Calculated properties

## S at the Σ3 (111)[1-10] symmetric tilt grain boundary of bcc Mo, 1 solute atom per 0.69 nm²
RPBE results
remark: the same calculation in r2SCAN missed its lab check
segregation energy from a substitutional site in bulk Mo (negative if bound) (most stable site): -2.00 eV